Simulation summary

With transition-state theory with Eckart tunneling on ωB97M-V//ωB97X-D3(BJ), we obtain for HfF4 + SiHCl → Hf(SiHClF)F3 (insertion, gas phase) (remark: this method missed its lab check on rates; in ωB97M-V at 300 °C it's limited by collisions, so only an upper bound; overstated, as the saddle lies below the reactants; may be far slower at low pressure) a log10 of the rate constant in cm³ molecule⁻¹ s⁻¹ (100 °C, high-pressure limit) of -9.5, a log10 of the rate constant in cm³ molecule⁻¹ s⁻¹ (200 °C, high-pressure limit) of -9.5, a log10 of the rate constant in cm³ molecule⁻¹ s⁻¹ (300 °C, high-pressure limit) of -9.4 and a log10 of the rate constant in cm³ molecule⁻¹ s⁻¹ (400 °C, high-pressure limit) of -9.5.

With transition-state theory with Eckart tunneling on CCSD(T)//ωB97X-D3(BJ), we obtain for the gas-phase proton-transfer reaction SiH2IN(CH3)2 + HI → SiHI2N(CH3)2 + H2 (remark: the same calculation in ωB97M-V missed its lab check on rates; its basis overbinds saddles with such heavy atoms, so the barrier is probably too low) a log10 of the rate constant in cm³ molecule⁻¹ s⁻¹ (100 °C, high-pressure limit) of -32.4, a log10 of the rate constant in cm³ molecule⁻¹ s⁻¹ (200 °C, high-pressure limit) of -28.3, a log10 of the rate constant in cm³ molecule⁻¹ s⁻¹ (300 °C, high-pressure limit) of -25.6 and a log10 of the rate constant in cm³ molecule⁻¹ s⁻¹ (400 °C, high-pressure limit) of -23.6.

Calculations on the gas-phase proton-transfer reaction WOCl3I + HI → WOCl2I2 + HCl with transition-state theory with Eckart tunneling on PBE0-D3(BJ)//ωB97X-D3(BJ) (remark: the same calculation in ωB97M-V missed its lab check on rates) yield a log10 of the rate constant in cm³ molecule⁻¹ s⁻¹ (100 °C, high-pressure limit) of -20.0, a log10 of the rate constant in cm³ molecule⁻¹ s⁻¹ (200 °C, high-pressure limit) of -18.7, a log10 of the rate constant in cm³ molecule⁻¹ s⁻¹ (300 °C, high-pressure limit) of -17.8 and a log10 of the rate constant in cm³ molecule⁻¹ s⁻¹ (400 °C, high-pressure limit) of -17.2.

With transition-state theory with Eckart tunneling on ωB97M-V//ωB97X-D3(BJ), we obtain for the gas-phase proton-transfer reaction W(CH3)6 + CH3OH → W(CH3O)(CH3)5 + CH4 (remark: this method missed its lab check on rates) a log10 of the rate constant in cm³ molecule⁻¹ s⁻¹ (100 °C, high-pressure limit) of -21.3, a log10 of the rate constant in cm³ molecule⁻¹ s⁻¹ (200 °C, high-pressure limit) of -20.2, a log10 of the rate constant in cm³ molecule⁻¹ s⁻¹ (300 °C, high-pressure limit) of -19.3 and a log10 of the rate constant in cm³ molecule⁻¹ s⁻¹ (400 °C, high-pressure limit) of -18.7.

Calculations on the gas-phase proton-transfer reaction MoO(OH)3Cl + H2O → MoO(OH)4 + HCl with transition-state theory with Eckart tunneling on r2SCAN-D4//ωB97X-D3(BJ) (remark: the same calculation in ωB97M-V missed its lab check on rates) yield a log10 of the rate constant in cm³ molecule⁻¹ s⁻¹ (100 °C, high-pressure limit) of -14.1, a log10 of the rate constant in cm³ molecule⁻¹ s⁻¹ (200 °C, high-pressure limit) of -13.6, a log10 of the rate constant in cm³ molecule⁻¹ s⁻¹ (300 °C, high-pressure limit) of -13.5 and a log10 of the rate constant in cm³ molecule⁻¹ s⁻¹ (400 °C, high-pressure limit) of -13.5.

With transition-state theory with Eckart tunneling on r2SCAN-D4//ωB97X-D3(BJ), we obtain for the vapor-phase protonolysis of Al(CH3CH(CH3)O)(CH3)2 with CH3SH, yielding Al(CH3CH(CH3)O)(CH3S)(CH3) + CH4 (remark: the same calculation in ωB97M-V missed its lab check on rates) a log10 of the rate constant in cm³ molecule⁻¹ s⁻¹ (100 °C, high-pressure limit) of -16.1, a log10 of the rate constant in cm³ molecule⁻¹ s⁻¹ (200 °C, high-pressure limit) of -16.0, a log10 of the rate constant in cm³ molecule⁻¹ s⁻¹ (300 °C, high-pressure limit) of -15.8 and a log10 of the rate constant in cm³ molecule⁻¹ s⁻¹ (400 °C, high-pressure limit) of -15.7.

Calculations on the gas-phase formation of HfH2F2 and SiH3F from HfHF3 and SiH4 via ligand exchange with transition-state theory with Eckart tunneling on ωB97M-V//ωB97X-D3(BJ) (remark: not checked against measurements) yield a log10 of the rate constant in cm³ molecule⁻¹ s⁻¹ (100 °C, high-pressure limit) of -27.3, a log10 of the rate constant in cm³ molecule⁻¹ s⁻¹ (200 °C, high-pressure limit) of -24.4, a log10 of the rate constant in cm³ molecule⁻¹ s⁻¹ (300 °C, high-pressure limit) of -22.4 and a log10 of the rate constant in cm³ molecule⁻¹ s⁻¹ (400 °C, high-pressure limit) of -21.0.

With transition-state theory with Eckart tunneling on ωB97M-V//ωB97X-D3(BJ) (ωB97X-V for some structures), we obtain for the gas-phase ligand exchange Ru(acac)2(CO)2 + Al(CH3)2Cl → Ru(acac)Cl(CO)2 + Al(acac)(CH3)2 (acac: acetylacetonate) (remark: not checked against measurements; overstated, as the saddle lies below the reactants) a log10 of the rate constant in cm³ molecule⁻¹ s⁻¹ (100 °C, high-pressure limit) of -10.6, a log10 of the rate constant in cm³ molecule⁻¹ s⁻¹ (200 °C, high-pressure limit) of -11.7, a log10 of the rate constant in cm³ molecule⁻¹ s⁻¹ (300 °C, high-pressure limit) of -12.4 and a log10 of the rate constant in cm³ molecule⁻¹ s⁻¹ (400 °C, high-pressure limit) of -12.9.